crystal  case  functional  remark  Gibbs free energy at 25 °C of the upper point relative to the lower point (points taken from the ωB97M-V barrier) [kJ/mol]
HF-mediated In–N bond scission in the InN model cluster In(NH₂)₂(NH₃)-NHIn(NH₂)₂(NH₃) in water  microsolvated by 3 extra waters, 1 mol/L etchant, metal binds the entering ligand first  B3LYP-D4/C-PCM  this method missed its lab check; the metal has fewer neighbors than in many solids, so may react far more easily than its film; the metal may hold too few waters; ωB97M-V's barriers on metals are below measured ones; forms with a further bridge, which can be much lower, were left out  52.6
aqueous cleavage of the Ge-Ge bond of GeH(GeH₃)(OH)-GeH₃ (a cluster model of germanium) by F⁻ with NH₄⁺  1 M pre-complexed etchant, +3 explicit H2O, direct reaction, no adduct formed  B3LYP-D4/C-PCM  this method missed its lab check; ωB97M-V's barriers for Ge and SiGe are far above those from measured etch rates  139.7
aqueous Zr(OH)F₂-OZr(OH)₃ + F⁻ reaction (Zr–O cleavage, ZrO₂ cluster model)  microsolvated by 3 extra waters, 1 mol/L etchant, metal binds the entering ligand first  B3LYP-D4/C-PCM  this method missed its lab check; the metal has fewer neighbors than in many solids, so may react far more easily than its film; the metal may hold too few waters; ωB97M-V's barriers on metals are below measured ones; forms with a further bridge, which can be much lower, were left out  66.3
HF-induced Si–Si bond scission in the silicon model cluster SiF₃–SiH₂OH in the aqueous phase  3 extra explicit H2O, [etchant] = 1 M, associative pathway  B3LYP-D4/C-PCM  this method missed its lab check  108.4
the aqueous cleavage of the Si-N bond of Si(NH2)2(OH)-NH2 (a cluster model of silicon nitride) by HF with HCl  3 further explicit waters, etchant at 1 mol/L, its parts already together, associative path  B3LYP-D4/C-PCM  this method missed its lab check; ωB97M-V's Si-N barriers are far below those from measured etch rates  33.4
aqueous cleavage of the Si-O bond of Si(OH)2-O in the ring Si(OH)2O(SiH2O)2 (a cluster model of strained SiO2) by HF2⁻ with NH4⁺  1 M pre-complexed etchant, +3 explicit H2O, associative route  B3LYP-D4/C-PCM  this method missed its lab check  49.6
aqueous Ga(NH₂)₂(NH₃)-NHGa(NH₂)₂(NH₃) + F⁻ reaction (Ga–N cleavage, GaN cluster model)  microsolvated by 3 extra waters, 1 mol/L etchant, metal binds the entering ligand first  B3LYP-D4/C-PCM  this method missed its lab check; the metal has fewer neighbors than in many solids, so may react far more easily than its film; the metal may hold too few waters; ωB97M-V's barriers on metals are below measured ones; forms with a further bridge, which can be much lower, were left out  60.4
the aqueous oxidation of the Si-H bond of Si(SiH3)(OH)2-H (a cluster model of silicon) by H2O2 with HF  3 further explicit waters, etchant at 1 mol/L, its parts already together, multistep oxidation  B3LYP-D4/C-PCM  this method missed its lab check  86.5
the aqueous cleavage of the Si-N bond of SiF3-NHBH2 (a cluster model of SiBN) by HF2⁻  3 further explicit waters, etchant at 1 mol/L, associative path  B3LYP-D4/C-PCM  this method missed its lab check; ωB97M-V's Si-N barriers are far below those from measured etch rates  57.4
etch reaction of SiH₂F-SiH₃ with NH₄⁺/F⁻ (silicon cluster model, Si-Si bond breaking, aqueous)  1 M pre-complexed etchant, +3 explicit H2O, associative route  B3LYP-D4/C-PCM  this method missed its lab check  78.2
HCl-mediated Al–N bond scission in the AlN model cluster Al(NH₂)₂(NH₃)-NHAl(NH₂)₂(NH₃) in water  1 M pre-complexed etchant, +3 explicit H2O, direct reaction, no adduct formed  B3LYP-D4/C-PCM  this method missed its lab check; the metal has fewer neighbors than in many solids, so may react far more easily than its film; the metal may hold too few waters; ωB97M-V's barriers on metals are below measured ones; forms with a further bridge, which can be much lower, were left out  111.5
H₃O⁺-assisted cleavage of the Si–N bond by HF in water for the SiF₃-N(CH₃)₂ cluster model of SiCN  1 M pre-complexed etchant, +3 explicit H2O, associative route  B3LYP-D4/C-PCM  this method missed its lab check; ωB97M-V's Si-N barriers are far below those from measured etch rates  75.8
H₃PO₄-mediated Si–O bond hydrolysis in Si(OH)₃–OSi(OSiH₃)₃ (SiO₂ cluster model) in water  3 extra explicit H2O, [etchant] = 1 M, associative pathway  B3LYP-D4/C-PCM  this method missed its lab check  63.3
solution-phase oxidation of the Ge-Ge linkage of GeH(OH)₂-GeH₃ (a molecular cluster representing germanium) by H₂O₂ together with F⁻ in water  3 extra explicit H2O, preassociated etchant at 1 mol/L, multistep oxidation  B3LYP-D4/C-PCM  this method missed its lab check; ωB97M-V's barriers for Ge and SiGe are far above those from measured etch rates  108.7
Si etch reaction in which OH⁻(aq) accompanied by N(CH₃)₄⁺(aq) cleaves the Si-Si bond of the model cluster SiH(SiH₃)(OH)-SiH₃  1 M pre-complexed etchant, +3 explicit H2O, associative route  B3LYP-D4/C-PCM  this method missed its lab check  59.7
Si–N bond cleavage in Si(NHSiH₃)(NH₂)₂-NH₂ (a silicon nitride cluster model) by HF₂⁻ with NH₄⁺ in aqueous solution  1 M pre-complexed etchant, +3 explicit H2O, associative route  B3LYP-D4/C-PCM  this method missed its lab check; ωB97M-V's Si-N barriers are far below those from measured etch rates  22.2
breaking by water, helped by NH₃, of the Si-Si bond of an edge SiH(OH)-Si on a ten-atom silicon cage capped with H (a (100)-face cluster model of silicon), in aqueous solution  explicit solvation by 3 extra waters, 1 molar etchant, direct channel, not via an adduct  B3LYP-D4/C-PCM  this method missed its lab check  67.3
the aqueous cleavage of the Si-O bond of Si(CH2Cl)(CH3)2-OSiH3 (a cluster model of a silylated oxide or low-k film) by acid hydrolysis with H3O⁺  3 further explicit waters, etchant at 1 mol/L, direct path with no adduct  B3LYP-D4/C-PCM  this method missed its lab check; probably too high, as the hydronium must stay beside the bond  104.9
the aqueous cleavage of the Ti-O bond of Ti(OH)3-OTi(OH)3 (a cluster model of TiO2) by oxalic acid  3 further explicit waters, etchant at 1 mol/L, a path on which the metal first binds the new group  B3LYP-D4/C-PCM  this method missed its lab check; the metal has fewer neighbors than in many solids, so may react far more easily than its film; the metal may hold too few waters; ωB97M-V's barriers on metals are below measured ones; forms with a further bridge, which can be much lower, were left out  53.5
the aqueous oxidation of the Ge-Si bond of GeH3-SiH3 (a cluster model of SiGe) by H2SO5  3 further explicit waters, etchant at 1 mol/L, its parts already together, one-step oxidation  B3LYP-D4/C-PCM  this method missed its lab check; ωB97M-V's barriers for Ge and SiGe are far above those from measured etch rates  117.8
the aqueous cleavage of the Ti-O bond of Ti(OH)3-OTi(OH)3 (a cluster model of TiO2) by F⁻  1 further explicit water, etchant at 1 mol/L, a path on which the metal first binds the new group  B3LYP-D4/C-PCM  this method missed its lab check; the metal has fewer neighbors than in many solids, so may react far more easily than its film; the metal may hold too few waters; with so few waters the barrier may be far off; ωB97M-V's barriers on metals are below measured ones; forms with a further bridge, which can be much lower, were left out  49.3
HF-mediated Sn–O bond scission in the SnO₂ model cluster Sn(OH)₃-OSn(OH)₃ in water  microsolvated by 6 extra waters, 1 mol/L etchant, metal binds the entering ligand first  B3LYP-D4/C-PCM  this method missed its lab check; the vibrations don't confirm a saddle; the metal has fewer neighbors than in many solids, so may react far more easily than its film; the metal may hold too few waters; ωB97M-V's barriers on metals are below measured ones; forms with a further bridge, which can be much lower, were left out  52.5
aqueous oxidation of the Si-Sb bond of SiH2(OH)-SbH2 (a cluster model of antimony-doped silicon) by HO2⁻  3 extra explicit H2O, [etchant] = 1 M, multistep oxidation pathway  B3LYP-D4/C-PCM  this method missed its lab check  37.0
Ti–O bond cleavage in Ti(OH)₃-OTi(OH)₃ (a cluster model of TiO₂) by HF₂⁻ in aqueous solution  microsolvated by 2 extra waters, 1 mol/L etchant, metal binds the entering ligand first  B3LYP-D4/C-PCM  this method missed its lab check; the metal has fewer neighbors than in many solids, so may react far more easily than its film; the metal may hold too few waters; ωB97M-V's barriers on metals are below measured ones; forms with a further bridge, which can be much lower, were left out  53.4